Q: What does vdW-DF2 give for Mo<sub>2</sub>AlTlO<sub>8</sub> in P-3m1, #164?
A: The formation energy from the elements is -2.50 eV per atom.

Q: What does r²SCAN+SOC give for Al<sub>2</sub>GaBP<sub>4</sub> in R3m, #160?
A: The formation energy from the elements is -0.43 eV per atom.